Simulation summary

| Crystal | Symmetry | System | Theory | Remark | Result |
|---|---|---|---|---|---|
| hydroxylated monoclinic HfO2(001) (bridging OH density 7.6 nm⁻²) | - | band of the bend of OH bonded to two Hf (the 3rd highest in wavenumber of 5 such; one mode per cell) at the reacting site after the step O-H* + (O)2HfCl2* → (O)3HfCl* + HCl (earlier: HfCl4 binds at O-H and loses Cl as HCl, then the grafted group loses Cl as HCl to another O-H; one surface proton had also moved), 1.1 nm² cell | r2SCAN+rVV10 | such values missed their lab check in r2SCAN+rVV10; the product may have lower forms | harmonic vibrational frequency 972 cm-1; ω_harm (D in place of H) 715 cm-1 |
| a-In-Zn-O (cation ratio In:Zn = 1:2) | - | O atom (bonded to 2 In and 2 Zn; 2.88 Å from the defect) at interstitial H (charge -1; as H on metal; nearest metals Zn at 1.8 Å, In at 2.0 Å, Zn at 2.8 Å, Zn at 3.0 Å and In at 3.0 Å) | LAK on r2SCAN geometries | such values missed their lab check; a learned potential made the glass; usually not the lowest form at this charge | ¹⁷O quadrupole coupling constant (C_Q) 2.64 MHz |
| bare TiSi2 (001) substrate (C54 phase) | - | Mo atom (in Cl2MoO; bonded to O and 2 Cl, and to 2 Si and 2 Ti of the surface) of reacted MoOCl4 (split into Cl2Mo (on Si and Ti), O (on Si and Ti) and 2 × Cl (on Ti)), coverage 0.64 per nm² | PBEsol ΔSCF on r2SCAN+rVV10 geometries | not checked against measurements; the thin slab distorts; the surface is metastable, as it has a lower form; other products may be lower; less sure for a transition metal in a compound | E_B(Mo 3d5/2) + φ(adsorbate-free surface) − E_B(Mo 3d5/2 of gaseous MoOCl4, site bonded to O and 4 Cl) -8.07 eV |
| dissociation of adsorbed SiF3 into adsorbed SiF2 and adsorbed F on the Si-terminated (021) surface of ZrSi2 (c < a < b setting) | - | - | optB88-vdW//rev-vdW-DF2 | the same calculation in rev-vdW-DF2 missed its lab check; the barrier may be too low, as DFT didn't follow the whole path | activation barrier relative to the adsorbed reactant 1.06 eV |
| vitreous TiO2 | - | one triplet O2 molecule, at one cell's bottleneck, in a ring of 4 Ti and 4 O atoms, centred 1.95 Å from the nearest atom of the undisturbed glass, closest contact O to Ti 2.26 Å | r2SCAN+rVV10 | not checked against measurements; a learned potential made the glass; bonds of the glass change; the search can miss sites where the gas takes an electron or reacts; the gas is partly an ion, which semilocal DFT favours; a lower path may be missing | E_TS − E_gas for permeation (TS: highest point of the easiest path through the glass, gas: free-gas reference state) 3.16 eV; E_a for diffusion (highest transition state on the easiest route through the glass vs. the most stable site) 2.35 eV; ΔZPE (permeation barrier) 0.05 eV |
| SiH3N(CH3)2* → SiH2N(CH3)2* + H* over Si-terminated NbSi2(10-12) in the presence of 3.9 CH3O per nm² | - | 1.53 nm² cell | rev-vdW-DF2 | this method missed its lab check on clean surfaces' barriers; the layer rearranges into a higher form than its reference, and a lower one may exist | transition-state energy referenced to the vapour-phase reactant -1.06 eV; coverage-induced shift of the transition-state energy from its clean-surface value, both relative to the gas phase 0.58 eV |
| ordered Hf0.5Zr0.5O2 | #7 | Hf-site Rh (RhHf), net spin 1 μB at charge -4 and 0 μB at charge -5, in a metastable form at charge -4 | DD-r2SCAN | it has rearranged away from the named sites; one charge is never the lowest (negative U); the host also self-traps holes; such values missed their lab check | photon energy of vertical emission on hole capture at charge -5, if radiative 3.86 eV |
| hexagonal Os | #194 | vacancy-assisted Sc migration, on Os's site, paired with a vacancy of Os | DFT (r2SCAN) | this method missed its lab check on differences between solutes | intrinsic diffusion activation energy (equilibrium vacancies) 6.02 eV; activation energy of diffusion at a fixed vacancy concentration 2.75 eV |
| tetragonal ordered AlSb0.5As0.5 | #115 | Fe interstitial (Fe_{i}), an ordered alloy, with the pure elements as reservoirs | r2SCAN+rVV10 with HSE06 band edges | a lower state may be missing; not checked against measurements | midgap formation energy 1.70 eV; energetically most favorable charge state, Fermi level halfway between VBM and CBM 1 e |
| monoclinic O2Zr | #14 | pair made of Zr-site Ta and O-site C (TaZr–CO), charge 0, spin 1/2, on the O site with 4 Zr at a mean 2.21 Å, about C1 symmetry, nucleus: Zr with 6 O at 2.04 to 2.29 Å and 1 C at 2.35 Å, 2.35 Å from the atom with the most spin | PBEsol on HSE06 geometries | this charge is never the stable one | spin-up minus spin-down electron count in the atom's Voronoi cell 0.073 electrons |
| a-Ga-Zn-O (cation ratio Ga:Zn = 5:1) | - | O atom (bonded to 1 Ga and 2 Zn; 3.99 Å from the defect) at interstitial H (charge +1; as a hydroxyl; nearest metals Ga at 2.4 Å, Ga at 2.5 Å, Ga at 2.5 Å, Zn at 3.0 Å and Ga at 3.1 Å) | DFT (r2SCAN) | not checked against measurements; a learned potential made the glass; without the cell's charged background, about 0.2 eV higher per unit of positive charge; with the core hole its sign may differ | initial-state chemical shift of the O 1s binding energy from its mean in the defect-free film -0.25 eV; initial-state ΔBE(O 1s) vs. the same atom without the defect 0.03 eV |
| Al on Si's site with added H near the interface of nitrided SiO2 on 4H-SiC(11-20) | - | 2.1 Å into the 4H-SiC from interface 1 | hybrid DFT (HSE06) | one site in one model; its depth differs with its charge | net spin magnetic moment in charge state -2 0.00 Bohr magnetons |
| cubic AlNi | #221 | vacancy-assisted Os migration, on Ni's site, paired with a vacancy of Ni | PBEsol on r2SCAN geometries | not checked against measurements; activation energies built on it missed their lab check | barrier to long-range 3D migration 3.74 eV; peak energy of the highest impurity–vacancy exchange step, measured from the most strongly bound impurity–vacancy pair 3.74 eV |
| cubic Mo | #229 | cleavage fracture on a (100) plane decorated with Cr_Mo substitutional defects, 2.52 Cr per nm² or 1 per 4 primitive cells of the plane, neutral cell, cut between atomic planes 1.58 Å apart | DFT (r2SCAN) | r2SCAN probably overstates the clean faces' magnetism | largest local moment μ_max for a cleavage gap opened by 0.25 Å without relaxation 2.13 Bohr magnetons; largest local moment μ_max for a cleavage gap opened by 0.45 Å without relaxation 2.53 Bohr magnetons; largest local moment μ_max for a cleavage gap opened by 0.65 Å without relaxation 2.76 Bohr magnetons; largest local moment μ_max for a cleavage gap opened by 0.9 Å without relaxation 2.94 Bohr magnetons; largest local moment μ_max for a cleavage gap opened by 1.4 Å without relaxation 3.11 Bohr magnetons; largest magnetic moment on any atom after complete rigid separation 3.26 Bohr magnetons |
| Al8SbAs7 | F-43m | As-site Br, ordered alloy, site 24g, 4 × Al at ⟨d⟩ = 2.47 Å, μi = μi(elemental) for every species | r2SCAN with HSE06 band edges | not checked against measurements | midgap formation energy 1.26 eV; energetically most favorable charge state, Fermi level halfway between VBM and CBM 2 e |
| amorphous In-Ga-Zn-O (In:Ga:Zn = 2:1:1) | - | Zn atom (neighbours O at 1.94, 1.97, 2.01 and 2.17 Å; H at 1.85 Å; nearest metal Zn at 2.91 Å; 1.85 Å from the defect) at an O vacancy with one H 2.6 Å away (charge -1; as H on metal; the missing O was bonded to 1 In, 1 Ga and 2 Zn; the metals nearest to the vacant site are Ga at 1.6 Å, In at 1.7 Å, Zn at 2.2 Å, Zn at 2.3 Å and Zn at 3.6 Å) | LAK ΔSCF on r2SCAN geometries | not checked against measurements; a learned potential made the glass; metals trap two of the electrons, and in HSE06 such forms are almost never as stable as charge +1; without the cell's charged background, about 0.2 eV higher per unit of positive charge | core-electron binding energy shift ΔCEBE of Zn 2p from the Zn mean in the defect-free film -0.24 eV |
| the reaction CH3CH2CH* → CH3CH2C* + H* on Si-terminated Mo5Si3(110) | - | - | harmonic transition-state theory on r2SCAN+rVV10//rev-vdW-DF2 | the same calculation in rev-vdW-DF2 missed its lab check on barriers | lg(k_fwd/s⁻¹) at 200 °C 8.4; lg(k_fwd/s⁻¹) at 300 °C 9.2; lg(k_fwd/s⁻¹) at 400 °C 9.8; log10(k_rev/s⁻¹) at 300 °C, per site at unit coverages 4.9 |
| zinc-blende AsGa | - | Mo interstitial (Mo_{i}), in its lowest form at each charge | DFT (r2SCAN) | - | relaxation volume in charge state +1 with the Fermi level at the valence band maximum 10.1 Å³; Ω_rel for q = +1 with E_F at the conduction-band minimum 27.9 Å³; slope of defect formation energy vs. (001) biaxial tensile strain, charge state +1, Fermi level at VBM -53 meV/%; strain derivative of the defect formation energy for uniaxial stress along [110] (tensile strain positive), charge state +1, E_F at the VBM, minimum over defect orientations -32 meV/%; maximum strain derivative of the defect formation energy over orientations, uniaxial tension along [110], charge state +1, Fermi level at the VBM -19 meV/% |
| a-SiO2 with 4.1 F atoms/nm² | - | etch step (*O)3SiF + CHF3(g) → (*O)2SiF2 + *OCHF2 (CHF3 breaking the Si-O back bond), at the Si that starts bonded to F at 1.56, O at 1.61, O at 1.62 and O at 1.64 Å, whose 1.64 Å bond breaks, 1.45 nm² cell | transition-state theory on r2SCAN+rVV10 | this method missed its lab check on barriers; a lower path may exist; one patch of a glass that a learned potential made; one site of one small amorphous model; the surface is metastable, as it has a lower form | log10 reaction rate (s⁻¹ per free site, from gas, 1 Torr, 25 °C) -40.0; log10 reaction rate (s⁻¹ per free site, from gas, 1 Torr, 250 °C) -22.0; log10 reaction rate (s⁻¹ per free site, from gas, 1 Torr, 600 °C) -12.1; log base 10 of the per-second reaction rate constant of the adsorbed species at 25 °C -35.6; log base 10 of the per-second reaction rate constant of the adsorbed species at 250 °C -15.1; log base 10 of the per-second reaction rate constant of the adsorbed species at 600 °C -4.2 |
| one CH4 molecule interacting with a free-standing graphene sheet with a naphthalene-shaped ten-atom vacancy whose 8 edge atoms are each bonded to one H atom | - | at the transition state for passing through | r2SCAN+rVV10 | - | pore widening as mean in-plane displacement of the nearest H atoms away from the guest 0.14 Å; pore widening as mean in-plane displacement of the nearest C atoms away from the guest 0.08 Å |
| the gas-phase protolysis MoCl4F + HF → MoCl3F2 + HCl | - | - | ωB97M-V//ωB97X-D3(BJ) | - | Eckart tunneling correction factor for the highest transition state at 100 °C 1.3; Eckart tunneling correction factor for the highest transition state at 200 °C 1.2; Eckart tunneling correction factor for the highest transition state at 300 °C 1.1; Eckart tunneling correction factor for the highest transition state at 400 °C 1.1 |
| Sc/V co-substituted Pca2₁ HfO2 (Sc on 9.38% of cation sites, V on 9.38% of cation sites) | - | stress-free, one quasi-random Hf26Sc3V3O64 cell, single domain, axis 1 the long one and 3 along the polarization as counted from fluorite | DFT-PBEsol | not checked against measurements; functionals disagree widely | thin-film piezoelectric coefficient d33,f along c, substrate-clamped -4.54 pm/V |
| a-InGaZnO4 terminated by OH at an areal density of 6.9 nm⁻² | - | band of the bend of OH bonded to Ga and In (mixed with the bend of OH bonded to two Zn; the 3rd highest in wavenumber of 4 such; one mode per cell) at the reacting site after the step O-H* + O-WF5* → (O)2WF4* + HF (earlier: WF6 binds at O-H and loses F as HF), 1.2 nm² cell | DFT-PBEsol | such values missed their lab check in r2SCAN+rVV10; one small patch, and a learned potential made the glass; the product may have lower forms | harmonic vibrational frequency 935 cm-1 |
| gaseous In(acac) | - | name: (acetylacetonato)indium | binary-encounter-Bethe (BEB) theory on Hartree-Fock orbitals with an ωB97M-V threshold | not checked against measurements | electron-impact TICS at 10 eV 0.662 Å²; electron-impact TICS at 12 eV 1.53 Å² |